DFT results

Compound	System	Method	Remark	Apparent barrier (transition state vs. separated reactants) [eV]	E$_{TS}$(inhibited) − E$_{TS}$(uninhibited), each at its best site [eV]
amorphous HfO$_2$ surface bearing 6.7 OH groups per nm²	reaction GaCl3 → GaCl2* + Cl* at a full inhibitor layer of (dimethylamino)trimethylsilane (bound by SiMe3(NMe2) + H* → SiC3H9* + C2H7N; 2.5 per nm²), less one molecule per cell,, A = 1.19 nm² per cell	r2SCAN+rVV10	not checked against measurements; from a constrained structure, not a true saddle; one patch of a glass that a learned potential made	-1.95	-0.20